{"formula": "Pa₃UO₈", "sg": "R-3m, no. 166", "xc": "r2SCAN", "formation energy [eV per atom]": -3.81}
{"formula": "V₁₂Al₃Sn", "sg": "Pmmm, no. 47", "xc": "r2SCAN", "formation energy [eV per atom]": -0.16}
{"formula": "NaPu(HF₂)₂F₂", "sg": "P2₁/c, no. 14", "xc": "r2SCAN+U", "formation energy [eV per atom]": -2.92}
{"formula": "TlInBrCl", "sg": "R3m, no. 160", "xc": "r2SCAN+rVV10", "formation energy [eV per atom]": -0.91}
{"formula": "Nb₅VRu₆", "sg": "Immm, no. 71", "xc": "r2SCAN", "formation energy [eV per atom]": -0.31}
{"formula": "YCo₂Sn₂", "sg": "P2₁/m, no. 11", "xc": "r2SCAN", "formation energy [eV per atom]": -0.20}
{"formula": "Ra₃ThS₇", "sg": "Imm2, no. 44", "xc": "r2SCAN+rVV10", "formation energy [eV per atom]": -1.96}
{"formula": "Ag₄Au₇Ge", "sg": "P-1, no. 2", "xc": "r2SCAN", "formation energy [eV per atom]": 0.01}
{"formula": "Y2NiRh4B4", "sg": "Fmmm", "xc": "r2SCAN", "formation energy [eV per atom]": -0.72}
{"formula": "La₂Rh₃Ga₅", "sg": "Ibam, no. 72", "xc": "r2SCAN", "formation energy [eV per atom]": -0.86}
{"formula": "Y₂GeSi", "sg": "P2₁/m, no. 11", "xc": "r2SCAN", "formation energy [eV per atom]": -0.93}
{"formula": "strontium hafnium oxide", "sg": "Imma, no. 74", "xc": "r2SCAN", "formation energy [eV per atom]": -3.65, "lab value": "SrHfO3 (monoclinic): formation enthalpy = -1827 kJ/mol"}
{"formula": "Mg₂TiPd₈", "sg": "C2/m, no. 12", "xc": "r2SCAN", "formation energy [eV per atom]": -0.53}
{"formula": "ScZr₄In₅", "sg": "P4/mmm, no. 123", "xc": "r2SCAN", "formation energy [eV per atom]": -0.46}
{"formula": "MnFeRu2", "sg": "Imm2", "xc": "r2SCAN", "formation energy [eV per atom]": 0.03}
{"formula": "ScHfN2", "sg": "P63/mmc", "xc": "r2SCAN", "formation energy [eV per atom]": -2.03}
{"formula": "NaTlIn₂Cl₄", "sg": "P2/m, no. 10", "xc": "r2SCAN+rVV10", "formation energy [eV per atom]": -1.26}
{"formula": "K3Ce2PuTe6", "sg": "C2/m", "xc": "r2SCAN+rVV10", "formation energy [eV per atom]": -1.60}
{"formula": "Ta₃InC", "sg": "Cmcm, no. 63", "xc": "r2SCAN", "formation energy [eV per atom]": -0.31}
{"formula": "Mg₄RhPtSn₂", "sg": "P-6m2, no. 187", "xc": "r2SCAN", "formation energy [eV per atom]": -0.55}
{"formula": "CsZr₂(AsO₄)₃", "sg": "R-3c, no. 167", "xc": "r2SCAN", "formation energy [eV per atom]": -2.29}
{"formula": "Rb₂Gd₄Cu₄S₉", "sg": "C2/m, no. 12", "xc": "r2SCAN", "formation energy [eV per atom]": -1.62}
{"formula": "La₄GeSeS₂", "sg": "P2/m, no. 10", "xc": "r2SCAN+rVV10", "formation energy [eV per atom]": -2.09}
{"formula": "SrCa₃Mn₃TiO₁₂", "sg": "Amm2, no. 38", "xc": "r2SCAN+U", "formation energy [eV per atom]": -2.73}